First-principles data

r²SCAN ΔSCF on r²SCAN+rVV10 geometries run on low-cristobalite SiO₂ (101) facet terminated by single silanols at 4.9/nm², O atom (in Cl3H2HfO3Ti; bonded to H, Hf and Ti) of the adsorbed product of the step Hf-O-H* + TiCl4 → Hf-O-TiCl3* + HCl (earlier: HfCl4 binds at O-H and loses Cl as HCl, then H2O replaces the grafted group's Cl with OH, releasing HCl (three times)), coverage 0.61 per nm² (remark: not checked against measurements; the product may have lower forms) finished: O 1s chemical shift referenced to the oxygen atom bonded to 2 H in the free H₂O molecule = -1.65 eV, O 1s XPS shift due to initial-state effects, relative to O with 2 bonded H neighbors in H₂O vapor = 1.14 eV, screening contribution to the O 1s binding energy shift with respect to O bound to 2 H atoms in gaseous H₂O = -2.79 eV
r²SCAN ΔSCF run on bixbyite In2O3 in Ia-3, Au on In's site, charge 0, on the In site with 6 O at 2.13 to 2.23 Å, atom: O with 3 In at 2.05 to 2.11 Å and 1 Au at 2.63 Å, 2.6 Å from the defect (remark: such values missed their lab check) finished: O 1s core-level shift relative to the perfect crystal = -0.70 eV, O 1s BE shift due to initial-state effects, relative to the perfect lattice = -0.76 eV, screening contribution to the O 1s binding-energy shift with respect to the pristine crystal = 0.06 eV
r²SCAN ΔSCF on r²SCAN+rVV10 geometries run on bare amorphous InGaZnO4, O atom (bonded to H and C, and to Zn of the surface; donating an H bond to O) of intact adsorbed MeOH, coverage 0.86 per nm² (remark: not checked against measurements; one small patch, and a learned potential made the glass) finished: O 1s XPS chemical shift referenced to gaseous methanol (O bonded to H and C) = -0.02 eV, initial-state part of the O 1s shift (relative to O bonded to H and C in gaseous MeOH) = 2.15 eV, final-state (screening) part of the O 1s shift (relative to O bonded to H and C in gaseous MeOH) = -2.17 eV
PBEsol ΔSCF on r²SCAN geometries run on monoclinic ZrO₂ in P2₁/c, no. 14, Oᵢ-Cl(O) pair, charge -1, on the O site with 3 Zr at 2.05 to 2.16 Å, atom: O with 3 Zr at 2.12 to 2.19 Å, 4 O at 2.39 to 2.65 Å and 1 Cl at 2.64 Å, part of the defect (remark: such values missed their lab check) finished: O 1s core-level shift with respect to the site-averaged pristine bulk value = -1.05 eV